1. hexagonal AgAuZn6 in No. 187: DFT-r2SCAN reflectance (450 nm) 73 %, reflectance (550 nm) 67 %, reflectance (633 nm) 62 %, reflectance (650 nm) 61 %
2. monoclinic HfN4TaTi2 in No. 10: DFT-r2SCAN reflectance (450 nm) 64 %, reflectance (550 nm) 84 %, reflectance (633 nm) 90 %, reflectance (650 nm) 90 %
3. ZrAuAl in P-6m2: DFT-r2SCAN reflectance (450 nm) 47 %, reflectance (550 nm) 49 %, reflectance (633 nm) 53 %, reflectance (650 nm) 53 %
4. YHf2B6 in P6/mmm: DFT-r2SCAN reflectance (450 nm) 47 %, reflectance (550 nm) 44 %, reflectance (633 nm) 42 %, reflectance (650 nm) 41 %
5. orthorhombic Al5HfRu6 in No. 71: DFT-r2SCAN reflectance (450 nm) 39 %, reflectance (550 nm) 33 %, reflectance (633 nm) 38 %, reflectance (650 nm) 41 %
6. rhombohedral Be3Ta in No. 166: DFT-r2SCAN reflectance (450 nm) 47 %, reflectance (550 nm) 49 %, reflectance (633 nm) 54 %, reflectance (650 nm) 55 %
7. tetragonal BaNi4P4Sc in No. 123: DFT-r2SCAN reflectance (450 nm) 47 %, reflectance (550 nm) 39 %, reflectance (633 nm) 34 %, reflectance (650 nm) 36 %
8. monoclinic LaPtSn3 in No. 11: DFT-r2SCAN reflectance (450 nm) 58 %, reflectance (550 nm) 60 %, reflectance (633 nm) 60 %, reflectance (650 nm) 60 %
9. SrMg3Zn in P21/m: DFT-r2SCAN reflectance (450 nm) 73 %, reflectance (550 nm) 74 %, reflectance (633 nm) 75 %, reflectance (650 nm) 75 %
10. tetragonal Ga2MgZn in No. 123: DFT-r2SCAN reflectance (450 nm) 86 %, reflectance (550 nm) 86 %, reflectance (633 nm) 84 %, reflectance (650 nm) 85 %
11. orthorhombic Ag6GaMg5 in No. 71: DFT-r2SCAN reflectance (450 nm) 77 %, reflectance (550 nm) 71 %, reflectance (633 nm) 67 %, reflectance (650 nm) 66 %
12. tetragonal Bi2LaO4Te in No. 123: DFT-r2SCAN reflectance (450 nm) 23 %, reflectance (550 nm) 16 %, reflectance (633 nm) 12 %, reflectance (650 nm) 11 %
13. orthorhombic CuSr in No. 62: DFT-r2SCAN reflectance (450 nm) 47 %, reflectance (550 nm) 62 %, reflectance (633 nm) 67 %, reflectance (650 nm) 67 %
14. MnRhSb in F-43m: DFT-r2SCAN reflectance (450 nm) 45 %, reflectance (550 nm) 37 %, reflectance (633 nm) 38 %, reflectance (650 nm) 38 %
15. Ta5Nb4Al in C2/m: DFT-r2SCAN reflectance (450 nm) 50 %, reflectance (550 nm) 59 %, reflectance (633 nm) 66 %, reflectance (650 nm) 67 %
16. tetragonal GeSnTe2Zr2 in No. 115: DFT-r2SCAN reflectance (450 nm) 48 %, reflectance (550 nm) 49 %, reflectance (633 nm) 48 %, reflectance (650 nm) 48 %
17. Sc2AuSi2 in P4/mbm: DFT-r2SCAN reflectance (450 nm) 46 %, reflectance (550 nm) 46 %, reflectance (633 nm) 49 %, reflectance (650 nm) 49 %
18. tetragonal CuIn4 in No. 139: DFT-r2SCAN reflectance (450 nm) 84 %, reflectance (550 nm) 85 %, reflectance (633 nm) 83 %, reflectance (650 nm) 83 %
19. tetragonal BaCuGe2Pd in No. 119: DFT-r2SCAN reflectance (450 nm) 47 %, reflectance (550 nm) 53 %, reflectance (633 nm) 56 %, reflectance (650 nm) 58 %
20. tetragonal BaCaZn in No. 107: DFT-r2SCAN reflectance (450 nm) 50 %, reflectance (550 nm) 67 %, reflectance (633 nm) 63 %, reflectance (650 nm) 61 %
21. monoclinic Ca2La2Pt2Rh in No. 12: DFT-r2SCAN reflectance (450 nm) 45 %, reflectance (550 nm) 46 %, reflectance (633 nm) 46 %, reflectance (650 nm) 46 %
22. monoclinic AuPd4Sb in No. 12: DFT-r2SCAN reflectance (450 nm) 51 %, reflectance (550 nm) 58 %, reflectance (633 nm) 63 %, reflectance (650 nm) 64 %
23. monoclinic MoTa in No. 11: DFT-r2SCAN reflectance (450 nm) 55 %, reflectance (550 nm) 56 %, reflectance (633 nm) 58 %, reflectance (650 nm) 59 %
24. Sr2Au4SnGe3 in P-4m2: DFT-r2SCAN reflectance (450 nm) 47 %, reflectance (550 nm) 45 %, reflectance (633 nm) 52 %, reflectance (650 nm) 54 %
25. hexagonal CrIr3 in No. 194: DFT-r2SCAN reflectance (450 nm) 69 %, reflectance (550 nm) 65 %, reflectance (633 nm) 61 %, reflectance (650 nm) 60 %
26. tetragonal Ag3Ba2Bi4Zn in No. 115: r2SCAN+rVV10 reflectance (450 nm) 52 %, reflectance (550 nm) 50 %, reflectance (633 nm) 46 %, reflectance (650 nm) 45 %
27. Ca2In5Ga in I4/mmm: DFT-r2SCAN reflectance (450 nm) 83 %, reflectance (550 nm) 83 %, reflectance (633 nm) 84 %, reflectance (650 nm) 84 %
28. tetragonal Al2BaCu2 in No. 139: DFT-r2SCAN reflectance (450 nm) 61 %, reflectance (550 nm) 57 %, reflectance (633 nm) 63 %, reflectance (650 nm) 62 %
29. hexagonal Ca5Sb3 in No. 193: r2SCAN+rVV10 reflectance (450 nm) 39 %, reflectance (550 nm) 40 %, reflectance (633 nm) 36 %, reflectance (650 nm) 36 %
30. cubic Cr4GaW in No. 216: DFT-r2SCAN reflectance (450 nm) 62 %, reflectance (550 nm) 60 %, reflectance (633 nm) 62 %, reflectance (650 nm) 65 %
31. orthorhombic Cu3MgY4 in No. 47: DFT-r2SCAN reflectance (450 nm) 41 %, reflectance (550 nm) 45 %, reflectance (633 nm) 47 %, reflectance (650 nm) 48 %
32. hexagonal La3P5Zr in No. 193: DFT-r2SCAN reflectance (450 nm) 43 %, reflectance (550 nm) 43 %, reflectance (633 nm) 43 %, reflectance (650 nm) 43 %